formula & space group & theory & remark & formation energy from the elements [eV/atom] \\
\hline
CrAl$_{12}$ & Im$\bar{3}$ & SevenNet-l3i5 (machine-learned potential) & - & -0.11 \\
Sc4PdCo3 & R-3m & MACE-MPA-0 (machine-learned potential) & - & -0.48 \\
Sc2Ir11AuIn2 & I4/mmm & PET-OMat-S (machine-learned potential) & - & -0.22 \\
LiSr$_{2}$CuO$_{4}$ & P4/mmm & PBEsol & - & -2.03 \\
Ta$_{5}$MoSi$_{8}$ & Amm2 & r²SCAN & - & -0.34 \\
LaSrZn2Sn2 & P-3m1 & HSE06 & doubtful: it includes the strain energy of another functional's geometry & -0.66 \\
Hf2Zr4RuSn2 & Amm2 & r²SCAN & - & -0.46 \\
MgZrBi & P4/nmm & LAK & - & -0.30 \\
Fe$_{2}$Pt$_{2}$MnNi$_{2}$ & C2/m & PET-OMat-S (machine-learned potential) & - & -0.18 \\
MgSc4Ag2Zn & R-3m & PBEsol & - & -0.24 \\
Sn$_{3}$S$_{2}$Se & C2/c & GAM & - & -0.30 \\
Na3TaSe4 & I-42m & PBEsol & - & -0.88 \\
Ta$_{2}$Co$_{3}$Al$_{3}$ & P4mm & MACE-MPA-0 (machine-learned potential) & - & -0.26 \\
Al$_{2}$F$_{3}$ & C2/m & AM05 & - & -2.35 \\
ordered LaAs$_{0.5}$Sb$_{0.5}$ & Imma & PBEsol & - & -1.37 \\
As4Te3 & R-3m & rev-vdW-DF2 & - & 0.01 \\